{"compound": "Hg3(BO3)2", "space_group": "R-3c", "method": "r2SCAN+rVV10", "ΔEf [eV atom⁻¹]": -1.45}
{"compound": "Lu3CoC4", "space_group": "Immm", "method": "r²SCAN", "ΔEf [eV atom⁻¹]": -0.38}
{"compound": "CaMg8Hg8Zn15Se32", "space_group": "P-4", "method": "HSEsol", "ΔEf [eV atom⁻¹]": -0.88}
{"compound": "GeSbSe", "space_group": "C2/m", "method": "r2SCAN+rVV10", "ΔEf [eV atom⁻¹]": -0.10}
{"compound": "Sr3(BO3)2", "space_group": "R-3c", "method": "r²SCAN", "ΔEf [eV atom⁻¹]": -3.10}
{"compound": "NdMgHg", "space_group": "P-62m", "method": "r²SCAN", "ΔEf [eV atom⁻¹]": -0.48}
{"compound": "YSeF", "space_group": "P63/mmc", "method": "r²SCAN", "ΔEf [eV atom⁻¹]": -3.18}
{"compound": "perovskite HoMnO3", "method": "r2SCAN+U", "ΔEf [eV atom⁻¹]": -3.08}
{"compound": "HfTi5N6", "space_group": "C2/m", "method": "r²SCAN", "ΔEf [eV atom⁻¹]": -1.92}
{"compound": "Ba3Mo2O7", "space_group": "I4/mmm", "method": "HSE", "ΔEf [eV atom⁻¹]": -2.48}
{"compound": "W15CoB16", "space_group": "C2", "method": "r²SCAN", "ΔEf [eV atom⁻¹]": -0.34}
{"compound": "SrZnB2O5", "space_group": "C2", "method": "HSE", "ΔEf [eV atom⁻¹]": -2.51}
{"compound": "InSbS", "space_group": "C2/m", "method": "rev-vdW-DF2", "ΔEf [eV atom⁻¹]": -0.33}
{"compound": "LiHoGe", "space_group": "P-62m", "method": "r²SCAN", "ΔEf [eV atom⁻¹]": -0.81}
{"compound": "RbTlHfSe3", "space_group": "P2_1/m", "method": "r2SCAN+rVV10", "ΔEf [eV atom⁻¹]": -1.30}
{"compound": "In2GeTe4", "space_group": "I-4", "method": "HSEsol", "ΔEf [eV atom⁻¹]": -0.21}